Crystal & Case & Method & Result \\
\hline
bare GaN(10-10) & surface Ga atom (bonded to 3 N, and to N of the adsorbate; 0.1 Å below the adsorbate-free surface's top heavy atom; one of 2 alike) beside intact adsorbed N2H4, coverage 1.01 per nm² & r2SCAN on r2SCAN+rVV10 geometries & Bader charge of Ga (ground state) 1.58 e; Bader charge of Ga (with the core hole, counting its charge) 1.88 e \\
beta-Ga2O3 & indium-vacancy pair (InGa–VGa), charge -3, on the Ga site with 4 O at 1.84 to 1.87 Å, the Ga site with 4 O at 1.84 to 1.87 Å, the Ga site with 4 O at 1.84 to 1.87 Å and the Ga site with 6 O at 1.94 to 2.08 Å, atom: Ga with 6 O at 1.89 to 2.17 Å, part of the defect & r2SCAN meta-GGA & Bader charge of Ga (ground state) 1.96 e \\